r²SCAN gives hexagonal MgSnSeTe (space group P-6m2) a DOS within ~0.2 eV of E_F of 0.518 states/eV per atom.